Computed values

Formula & Space group & Case & Method & Remark & Average electron effective mass [m0] \\
\hline
AlB3N3P & #25 & - & PBE+D3(BJ) & doubtful & 0.57 \\
HfPbBa2O6 & #123 & - & r2SCAN & doubtful & 0.33 \\
Sr3ZrTi2O9 & P-3m1 & - & mBJ & - & 0.79 \\
Ti2PbGeO6 & #99 & - & r2SCAN & doubtful & 1.19 \\
Zn2Cd3S3Se2 & #160 & -3% strain applied along the [1-100] axis & LDA & - & 0.10 \\
HgNa2O2 & #139 & +2.4% (001) biaxial strain, out-of-plane dimension fixed & PW91 & - & 0.56 \\
Sn2PbBaO6 & #123 & lattice fixed to that of BaPbTi2O6 & PBEsol & - & 0.29 \\
GeSb2Se2Te2 & - & freestanding sheet, uniaxial strain of +1% in the sheet plane, transverse to the shortest primitive vector & rVV10 & - & 0.10 \\
Al4Te2SeS & P3m1 & on the lattice of Ga4Te2SeS & LDA & - & 0.39 \\
BiZr2As3S12 & #6 & - & r2SCAN & doubtful & 1.02 \\
TiSiC2 & #156 & P3m1 ordered phase, 38% dissimilar pairs & PBE & - & 0.89 \\
CdBe3S2Se2 & P3m1 & - & PBEsol & doubtful & 0.31 \\
Cs2LiInBr6 & P4/mmm & - & PBEsol & - & 0.39 \\
ordered Sn0.25Ge0.75O2 & #3 & -1% strain applied along the [001] axis & optB88-vdW & - & 0.17 \\
Sn3ZrS8 & #166 & -0.75% (0001) biaxial strain & PBEsol & - & 0.46 \\
ordered Hf0.75Zr0.25O2 & #115 & +1% (100) biaxial strain & r2SCAN & - & 1.12 \\